Calculated properties

zinc-blende CdTe (space group F-43m), +1% biaxial strain in the (110) plane
functional: PBE
strain energy: 0.729 meV per atom
average in-plane stress (σ<sub>xx</sub> + σ<sub>yy</sub>)/2 (tensile > 0): 0.619 GPa

rhombohedral B<sub>2</sub>NP (space group R3m, rhombohedral), ε<sub>biax</sub> = +0.8% in the (11-20) plane
functional: PBEsol
strain energy: 1.882 meV per atom
average in-plane stress (σ<sub>xx</sub> + σ<sub>yy</sub>)/2 (tensile > 0): 4.409 GPa

trigonal Al<sub>3</sub>NPAs (space group P3m1, trigonal), +2.4% strain along [0001], no Poisson relaxation
functional: r2SCAN+D4
strain energy: 7.271 meV per atom
uniaxial normal stress (compression negative): 5.548 GPa

GeBi<sub>2</sub>Te<sub>4</sub>, two-dimensional crystal, +3% equibiaxial in-plane strain
functional: PBE
strain energy: 11.58 meV per atom
avg. in-plane σ<sub>2D</sub> (tension > 0): 2.643 N/m

Cs2TeSe2 (space group Cmc21), +0.8% uniaxial strain along [010]
functional: PET-OMAD-S (machine-learned potential)
strain energy: 0.180 meV per atom
uniaxial normal stress (compression negative): 0.205 GPa

rhombohedral Zn<sub>2</sub>HfSnO<sub>6</sub> (space group R3, rhombohedral), ε<sub>biax</sub> = +0.8% in the (10-10) plane
functional: PBE
strain energy: 0.989 meV per atom
average in-plane stress (σ<sub>xx</sub> + σ<sub>yy</sub>)/2 (tensile > 0): 1.583 GPa

tetragonal ordered Mg<sub>0.5</sub>Cd<sub>0.5</sub>Te (space group P-4m2, tetragonal), uniaxial strain ε = +1.2% along [001]
functional: PBE
remark: doubtful: it includes the strain energy of another functional's geometry
strain energy: -0.499 meV per atom

monoclinic In<sub>4</sub>GaAlN<sub>6</sub> (space group Cm, monoclinic), uniaxial strain ε = +1% along [001]
functional: PBEsol
strain energy: 0.708 meV per atom
uniaxial normal stress (compression negative): 1.680 GPa

hexagonal Pd<sub>3</sub>Ni<sub>3</sub>GeSi<sub>2</sub> (space group P-6, hexagonal), ε<sub>biax</sub> = -2% in the (0001) plane
functional: WC
remark: doubtful
strain energy: 5.890 meV per atom

ordered Hf<sub>0.5</sub>Zr<sub>0.5</sub>Se<sub>2</sub>, two-dimensional crystal, uniaxial strain of +3% parallel to the shortest primitive vector
functional: CHGNet 0.3.0+D3(BJ) (machine-learned potential)
strain energy: 2.521 meV per atom
σ<sub>2D</sub> (uniaxial, tensile positive): 0.693 N/m

trigonal K<sub>3</sub>ClI<sub>2</sub> (space group P-3m1, trigonal), ε<sub>biax</sub> = -2.4% in the (11-20) plane
functional: r²SCAN
strain energy: 3.867 meV per atom
average in-plane stress (σ<sub>xx</sub> + σ<sub>yy</sub>)/2 (tensile > 0): -0.675 GPa

monoclinic Ta<sub>2</sub>NbN<sub>3</sub> (space group Cm, monoclinic), (001)-plane biaxial strain: +2%, cell clamped out of plane
functional: SevenNet-0 (machine-learned potential)
strain energy: 19.62 meV per atom
average in-plane stress (σ<sub>xx</sub> + σ<sub>yy</sub>)/2 (tensile > 0): 13.66 GPa